First-principles data

| Crystal | Symmetry | Case | Theory | Remark | Result |
|---|---|---|---|---|---|
| Mg2OS | Pmmn | - | mBEEF | - | volume 13.7 Å³/atom |
| ZnAlCu2Mg8 | P422 | uniaxially strained by +1% along [001] | SevenNet-l3i5 (machine-learned potential) | without LO-TO splitting | highest zone-center phonon frequency 276 cm-1 |
| Ga2CS | I-42d | (100) plane strained biaxially by -3.6%, remaining dimensions unchanged | r²SCAN | - | mean in-plane stress, positive in tension -11.21 GPa |
| Sn3Se4Te2 | P3m1 | - | r2SCAN+D3(BJ) | - | lattice constant a 3.918 Å; lattice constant c 19.17 Å; density 6.042 g/cm³; mean distance to the nearest neighbour 2.778 Å; shortest distance from Sn to its first shell of neighbours 2.737 Å; longest distance from Sn to its first shell of neighbours 2.900 Å |
| Sn2Ag3Au3 | P-6m2 | - | GGA-PBEsol | without LO-TO splitting | highest zone-center phonon frequency 156 cm-1 |
| Ag4Mg2Sr | I4/mmm | - | GGA-PBEsol | doubtful | density of states within about 0.2 eV of the Fermi level 0.336 states/eV per atom |
| Sc3YAs3S | Amm2 | - | HSE | - | calculated band gap 0.00 eV |
| RuCs2Br5Cl | I4mm | - | LDA | - | net magnetic moment 0.22 μB/atom |
| GaMgIr2 | Fm-3m | - | GGA-PBEsol | - | density of states within about 0.2 eV of the Fermi level 0.292 states/eV per atom; mean Fermi velocity 8.839 10⁵ m/s; Drude plasma energy (mean over directions) 6.880 eV; resistivity times mean free path, ρλ (mean over directions) 10.66 10⁻¹⁶ Ω m² |
| B3N2P | Imm2 | (100) plane strained biaxially by +3.6%, remaining dimensions unchanged | GGA-PBEsol | - | lowest optical phonon at the zone centre (negative if imaginary) 362.8 cm⁻¹ |
| GaIn3P3As | Amm2 | - | MACE-MPA-0 (machine-learned potential) | - | formation energy -0.27 eV/atom |
| GaIn3AsSb3 | R3m | - | GGA-PBEsol | - | volume 31.5 Å³/atom |